Computed values

HSE06 run on Cu2Ga4S6IBr (P1), at 3 GPa finished: calculated E_gap = 2.35 eV